Simulation summary

According to r2SCAN, LiCaSb (Pnma) has an electronic permittivity by r2SCAN of 9.03.

According to r2SCAN, strontium titanium oxide (Sr2Ti3O8) (C2/m) has an electronic permittivity by r2SCAN of 5.32.

According to r2SCAN, LiSiB (F-43m) has an electronic permittivity by r2SCAN of 10.70.

At the r2SCAN level, monoclinic O3SiZn pyroxene shows an electronic permittivity by r2SCAN of 3.05.

At the r2SCAN level, pseudocubic Si3P4 (P-43m) shows an electronic permittivity by r2SCAN of 11.58.

According to r2SCAN, Al3O3(PO4) (R3m) has an electronic permittivity by r2SCAN of 2.77.

At the r2SCAN level, GaAl3N4 (Pmn21) shows an electronic permittivity by r2SCAN of 4.47.

According to r2SCAN, magnesium cadmium telluride (Mg3CdTe4) (P-43m) has an electronic permittivity by r2SCAN of 5.49.